ωB97M-V without VV10//ωB97X-D3(BJ) run on gaseous TaF2(OH), name: difluoro(hydroxo)tantalum finished: μ = 2.77 D